Computed values

## 2H-WSe2 (P63/mmc) with As on 2.08% of the Se sites (6.7×10²⁰ cm⁻³), bulk layered crystal, periodic array of neutral dopants, at the undoped r2SCAN+rVV10 lattice, no spin-orbit coupling
HSE06 on r2SCAN+rVV10 geometries results
remark: not checked against measurements; the sampled k-points may miss some valleys
Fermi level position below the valence band maximum of the undoped host at the same hole concentration with a jellium background: 0.310 eV

## low-k organosilicate glass (SiCOH) with a 1:3 CH3:Si ratio (Si30C10O55H30 supercell), one HF molecule, at rest in the deepest energy well of a single cell, centered 2.65 Å from the closest atom of the undisturbed matrix, with a closest contact of 1.70 Å between H and O
r2SCAN+rVV10 results
remark: the glass is a bond-switching model
rigid-host harmonic ω_max of the guest: 3560 1/cm
ω_harm of the guest (2nd highest mode, fixed host): 730 1/cm
3rd highest guest harmonic frequency in the frozen-host approximation: 650 1/cm
ω_harm of the guest (4th highest mode, fixed host): 170 1/cm
ω_harm of the guest (5th highest mode, fixed host): 70 1/cm

## t-HfO2 (101) slab in vacuum (P42/nmc, 6 cation layers), indices referred to a 3.6 × 3.6 × 5.2 Å cell, clean surfaces, 1 Be substituting for Hf and 1 O vacancy per 45 Å² surface cell, dopants in the second cation layer from the surface
LDA on r2SCAN+rVV10 geometries results
remark: not checked against measurements; the doped film is only metastable
solution energy (taking up wurtzite BeO and giving off monoclinic HfO2): 1.476 eV per Be
doping-induced shift of the dopant-side vacuum level relative to the far-side vacuum level: -0.79 eV

## diamond (C), (N_C + B_C) complex, most favourable atomic arrangement for each defect charge
HSE results
(−1/0) thermodynamic transition level above the valence band edge: 4.87 eV
dε(0/-1)/dP, referenced to the VBM: 13 meV/GPa
pressure coefficient of the (0/-1) transition level relative to the conduction band, as depth below the CBM: -8 meV/GPa

## W at the Σ5 (310)[001] symmetric tilt grain boundary in fcc Cu, substituting for Cu 3.3 Å from the boundary plane, one solute atom per 0.81 nm²
r²SCAN results
remark: this method missed its lab check
energy of the segregated solute minus that of the solute on a substitutional site in bulk Cu: -0.22 eV

## a-Si3N4 with 4.3 NH2/nm² and 4.3 NH/nm², O atom (in C6MoO6; bonded to C; 5.1 Å above the adsorbate-free surface's top heavy atom) of reacted Mo(CO)6 (turned into C6H2MoNO6 (with NH2 from the slab, on Si)), at a coverage of 0.86/nm²
r2SCAN on r2SCAN+rVV10 geometries results
remark: one small patch, and a learned potential made the glass; the surface is metastable, as it has a lower form; other products may be lower
ground-state q_Bader(O): -1.15 e
Bader atomic charge q(O) in the core-hole final state, hole charge counted: -0.68 e
Bader electrons gained by the adsorbate upon core-hole creation (overestimates the charge transfer): 0.14

## gas-phase reaction WF5I → WF5 + I
a collision-limit estimate on r2SCAN-D4//PBE0-D3(BJ) results
remark: not checked against measurements
upper-limit estimate of log10(k_∞ / s⁻¹) at T = 200 °C: -4.9
upper-limit estimate of log10(k_∞ / s⁻¹) at T = 300 °C: -1.0
upper-limit estimate of log10(k_∞ / s⁻¹) at T = 400 °C: 1.7

## bare Mo(110), ordered monolayer of the alkyne C12H5F17 (R-C≡CH → RCC* + ½ H2, R = 1H,1H,2H,2H-perfluorodecyl)
rev-vdW-DF2 results
remark: this kind of calculation missed its lab check
grafting density giving the lowest per-molecule energy (of 2.38, 2.86 and 3.58): 3.58 molecules/nm²